## Sn2La2O7 pyrochlore
DD-r²SCANH with spin-orbit coupling results
offset of the lowest direct gap above the band gap computed with DD-r²SCANH: 0.00 eV

## rhombohedral BeAl3ZrO12B3 (space group R32, no. 155)
DD-r²SCANH with spin-orbit coupling results
offset of the lowest direct gap above the band gap computed with DD-r²SCANH: 0.08 eV

## monoclinic NbSr2TlO6 (space group P21/c, no. 14)
DD-r²SCANH with spin-orbit coupling results
offset of the lowest direct gap above the band gap computed with DD-r²SCANH: 0.39 eV

## orthorhombic NbAuK2O4 (space group Amm2, no. 38)
DD-r²SCANH with spin-orbit coupling results
offset of the lowest direct gap above the band gap computed with DD-r²SCANH: 0.26 eV

## monoclinic TlRbC4O4 (space group C2/m, no. 12)
DD-r²SCANH with spin-orbit coupling results
offset of the lowest direct gap above the band gap computed with DD-r²SCANH: 0.13 eV

## antifluorite Na2Te
DD-r²SCANH with spin-orbit coupling results
offset of the lowest direct gap above the band gap computed with DD-r²SCANH: 0.00 eV

## cubic SnIrNaH6 (space group F-43m, no. 216)
DD-r²SCANH with spin-orbit coupling results
offset of the lowest direct gap above the band gap computed with DD-r²SCANH: 0.04 eV

## orthorhombic SnCs2F4 (space group Fmm2, no. 42)
DD-r²SCANH with spin-orbit coupling results
offset of the lowest direct gap above the band gap computed with DD-r²SCANH: 0.19 eV

## RbKPtTe2 (space group Imm2)
DD-r²SCANH with spin-orbit coupling results
offset of the lowest direct gap above the band gap computed with DD-r²SCANH: 0.55 eV

## monoclinic BaTeO3 (space group P21/m, no. 11)
DD-r²SCANH with spin-orbit coupling results
offset of the lowest direct gap above the band gap computed with DD-r²SCANH: 0.00 eV

## monoclinic WCdSr2O6 (space group P21/c, no. 14)
DD-r²SCANH with spin-orbit coupling results
offset of the lowest direct gap above the band gap computed with DD-r²SCANH: 0.05 eV

## tetragonal LuLiO2 (space group I41/amd, no. 141)
DD-r²SCANH with spin-orbit coupling results
offset of the lowest direct gap above the band gap computed with DD-r²SCANH: 0.00 eV

## La2GeI2 (space group P-3m1)
DD-r²SCANH with spin-orbit coupling results
offset of the lowest direct gap above the band gap computed with DD-r²SCANH: 0.12 eV

## spinel-type Al2HgSe4
DD-r²SCANH with spin-orbit coupling results
offset of the lowest direct gap above the band gap computed with DD-r²SCANH: 0.00 eV

## α-PbO (space group P4/nmm)
DD-r²SCANH with spin-orbit coupling results
offset of the lowest direct gap above the band gap computed with DD-r²SCANH: 1.22 eV

## rhombohedral BaRbBr3 (space group R3c, no. 161)
DD-r²SCANH with spin-orbit coupling results
offset of the lowest direct gap above the band gap computed with DD-r²SCANH: 0.00 eV